formula & space group & theory & remark & energy of mixing from Sc2Ni2Se7 and Sc2Pt2Se7 in the Fd-3m structure [meV/atom] \\
\hline
Sc2NiPtSe7 & Imma, No. 74 & vdW-DF & doubtful: it includes the strain energy of another functional's geometry & 3.722 \\